Computed values

Formula  Theory  Remark  Formation energy E_f with respect to solid aluminum and gaseous CH4 and H2 [eV]
Al(CH3)2(ads) on Ru(10-15)  rev-vdW-DF2  this method missed its lab check; some starts fell apart, so it may be short-lived  -1.41